First-principles data

formula	space group	functional	result
NaAuTe	#194	r2SCAN+rVV10	Im ε_inter at ħω = 3 eV 6.9; Im ε_inter at ħω = 5 eV 6.8
Cr2Ni5Rh	#71	r2SCAN	Im ε_inter at ħω = 0.5 eV 110; Im ε_inter at ħω = 0.75 eV 61; Im ε_inter at ħω = 1 eV 45; Im ε_inter at ħω = 1.25 eV 36; Im ε_inter at ħω = 1.5 eV 30; Im ε_inter at ħω = 2 eV 26
Dy2Tl	Pmmn	r2SCAN	Im ε_inter at ħω = 3 eV 10; Im ε_inter at ħω = 5 eV 7.5
Sr3Al2Ge4	#12	r2SCAN	Im ε_inter at ħω = 0.5 eV 39; Im ε_inter at ħω = 0.75 eV 23; Im ε_inter at ħω = 1 eV 25; Im ε_inter at ħω = 1.25 eV 17; Im ε_inter at ħω = 1.5 eV 12; Im ε_inter at ħω = 2 eV 11
LaPdGeP	P4/nmm	r2SCAN	Im ε_inter at ħω = 3 eV 10; Im ε_inter at ħω = 5 eV 7.9
USbSe	P4/nmm	r2SCAN+rVV10	Im ε_inter at ħω = 3 eV 8.9; Im ε_inter at ħω = 5 eV 12
CaMg2Zn6	#191	r2SCAN	Im ε_inter at ħω = 0.5 eV 71; Im ε_inter at ħω = 0.75 eV 65; Im ε_inter at ħω = 1 eV 47; Im ε_inter at ħω = 1.25 eV 46; Im ε_inter at ħω = 1.5 eV 40; Im ε_inter at ħω = 2 eV 18
ScRhAu4	C2/m	r2SCAN	Im ε_inter at ħω = 0.5 eV 67; Im ε_inter at ħω = 0.75 eV 64; Im ε_inter at ħω = 1 eV 41; Im ε_inter at ħω = 1.25 eV 27; Im ε_inter at ħω = 1.5 eV 21; Im ε_inter at ħω = 2 eV 21
TiCo2	#194	r2SCAN	Im ε_inter at ħω = 3 eV 24; Im ε_inter at ħω = 5 eV 8.6
Mg5RhAg4	#123	r2SCAN	Im ε_inter at ħω = 3 eV 6.5; Im ε_inter at ħω = 5 eV 2.9
Y2ScHfP4	P2/m	r2SCAN	Im ε_inter at ħω = 3 eV 12; Im ε_inter at ħω = 5 eV 9.6
VMnRuGe	#216	r2SCAN	Im ε_inter at ħω = 3 eV 36; Im ε_inter at ħω = 5 eV 11
SrPd2Au10	#69	r2SCAN	Im ε_inter at ħω = 3 eV 10; Im ε_inter at ħω = 5 eV 5.2
CaIrGaSn	#12	r2SCAN	Im ε_inter at ħω = 3 eV 11; Im ε_inter at ħω = 5 eV 7.1
Y3RuAl3Si2	P-62m	r2SCAN	Im ε_inter at ħω = 3 eV 19; Im ε_inter at ħω = 5 eV 9.4
Sr2PtCu3Sb4	#115	r2SCAN	Im ε_inter at ħω = 0.5 eV 77; Im ε_inter at ħω = 0.75 eV 54; Im ε_inter at ħω = 1 eV 23; Im ε_inter at ħω = 1.25 eV 9.4; Im ε_inter at ħω = 1.5 eV 5.9; Im ε_inter at ħω = 2 eV 7.0
TiHg2Cd	#123	r2SCAN	Im ε_inter at ħω = 3 eV 24; Im ε_inter at ħω = 5 eV 5.4
BaYMg6	#187	r2SCAN	Im ε_inter at ħω = 3 eV 8.2; Im ε_inter at ħω = 5 eV 3.0
Sc4SeS4	#12	r2SCAN	Im ε_inter at ħω = 0.5 eV 11; Im ε_inter at ħω = 0.75 eV 6.7; Im ε_inter at ħω = 1 eV 4.8; Im ε_inter at ħω = 1.25 eV 3.6; Im ε_inter at ħω = 1.5 eV 2.4; Im ε_inter at ħω = 2 eV 1.5
LaCu3Zn2	#63	r2SCAN	Im ε_inter at ħω = 0.5 eV 118; Im ε_inter at ħω = 0.75 eV 73; Im ε_inter at ħω = 1 eV 48; Im ε_inter at ħω = 1.25 eV 28; Im ε_inter at ħω = 1.5 eV 22; Im ε_inter at ħω = 2 eV 16
CaAgAuZn2	Imm2	r2SCAN	Im ε_inter at ħω = 3 eV 3.7; Im ε_inter at ħω = 5 eV 4.3
BaNi5Sb3	#63	r2SCAN	Im ε_inter at ħω = 0.5 eV 67; Im ε_inter at ħω = 0.75 eV 47; Im ε_inter at ħω = 1 eV 35; Im ε_inter at ħω = 1.25 eV 24; Im ε_inter at ħω = 1.5 eV 20; Im ε_inter at ħω = 2 eV 13
LaCuGa	#194	r2SCAN	Im ε_inter at ħω = 3 eV 8.4; Im ε_inter at ħω = 5 eV 6.8
Y12Pd6Al	Im-3	r2SCAN	Im ε_inter at ħω = 3 eV 8.3; Im ε_inter at ħω = 5 eV 6.8
Bi2HgNpO8	#65	r2SCAN	Im ε_inter at ħω = 0.5 eV 2.6; Im ε_inter at ħω = 0.75 eV 3.8; Im ε_inter at ħω = 1 eV 3.3; Im ε_inter at ħω = 1.25 eV 4.9; Im ε_inter at ħω = 1.5 eV 5.5; Im ε_inter at ħω = 2 eV 1.6
CaPt4Zn8	I4/mmm	r2SCAN	Im ε_inter at ħω = 3 eV 6.9; Im ε_inter at ħω = 5 eV 6.4
Sr4Pt3Zn	Pmm2	r2SCAN	Im ε_inter at ħω = 0.5 eV 25; Im ε_inter at ħω = 0.75 eV 22; Im ε_inter at ħω = 1 eV 17; Im ε_inter at ħω = 1.25 eV 13; Im ε_inter at ħω = 1.5 eV 13; Im ε_inter at ħω = 2 eV 14
TiPdPt4	#65	r2SCAN	Im ε_inter at ħω = 3 eV 21; Im ε_inter at ħω = 5 eV 5.7
Fe6RhSi	#123	r2SCAN	Im ε_inter at ħω = 0.5 eV 56; Im ε_inter at ħω = 0.75 eV 47; Im ε_inter at ħω = 1 eV 40; Im ε_inter at ħω = 1.25 eV 36; Im ε_inter at ħω = 1.5 eV 32; Im ε_inter at ħω = 2 eV 22
Zr3Pd4In2	#164	r2SCAN	Im ε_inter at ħω = 0.5 eV 80; Im ε_inter at ħω = 0.75 eV 60; Im ε_inter at ħω = 1 eV 48; Im ε_inter at ħω = 1.25 eV 36; Im ε_inter at ħω = 1.5 eV 23; Im ε_inter at ħω = 2 eV 16
Sr3Pt7B2	#166	r2SCAN	Im ε_inter at ħω = 3 eV 9.7; Im ε_inter at ħω = 5 eV 5.8
Rh3Zn2	#123	r2SCAN	Im ε_inter at ħω = 3 eV 12; Im ε_inter at ħω = 5 eV 4.9